First-principles data

- Na3Ni2O6 [C2/m]: r2SCAN mean energy of the filled oxygen p states -2.61 eV